DFT results

Crystal  Space group  Theory  Remark  Mixing energy relative to ZrSn2S4Se2 and ZrPt2S4Se2 in the Cm structure [meV/atom]
ZrSnPtS4Se2  Cm, no. 8  r²SCAN+rVV10  doubtful: the cell and its end members may not have kept one structure  8.809